Computed values

Task: estimate the BLYP result for orthorhombic Ru3Co2RhAl6 (Cmmm, orthorhombic).
Answer: formation energy -0.72 eV/atom

Task: estimate the PET-OMat-S (machine-learned potential) result for tetragonal Fe13Co2Ir (P4/mmm, tetragonal).
Answer: V/N 11.8 Å³/atom

Task: estimate the AM05 result for the rhombohedral RhPt4(10-11) surface (R-3m, rhombohedral) (9.5 Å slab) (remark: doubtful: it includes the strain energy of another functional's geometry).
Answer: surface energy 2.42 J m⁻²

Q: What does r2SCAN meta-GGA give for the monoclinic Tl4ZrTe4(110) surface (C2/m, monoclinic) (16.2 Å slab)?
A: The valence band maximum below the vacuum level is 4.74 eV.

Q: What does HSE06 hybrid DFT give for orthorhombic HfFeB4 (Cmmm, orthorhombic)?
A: The computed VBM–CBM gap is 0.00 eV.

Q: What does GGA-PBEsol give for the tetragonal Rh2NiAl3(101) surface (P4/mmm, tetragonal) (11.2 Å slab)?
A: The surface energy is 2.60 J m⁻².

Q: What does DFT-LDA give for the orthorhombic Y3ZnN(100) surface (Cmcm, orthorhombic) (3.5 Å slab)?
A: The work function is 1.98 eV.

Q: What does GGA-PBEsol give for the neutral point defect V_O (site 3 of 5) in monoclinic Pb2Ti4O9F2 (C2/m, monoclinic) (34-atom cell, μi = μi(pure element))?
A: The defect formation enthalpy ΔHf is 5.11 eV.